Formula & Case & Theory & Remark & ¹⁷O QCC (C_Q) [MHz] \\
\hline
amorphous InGaZnO4 & O atom (bonded to 2 In, 1 Ga and 1 Zn; 3.69 Å from the defect) at an O vacancy holding one H (charge +1; as H on metal; the missing O was bonded to 2 In and 1 Ga; nearest metals Ga at 1.8 Å, In at 2.2 Å, In at 3.0 Å, Ga at 3.7 Å and Ga at 3.7 Å) & LAK on r2SCAN geometries & such values missed their lab check; a learned potential made the glass & 2.85 \\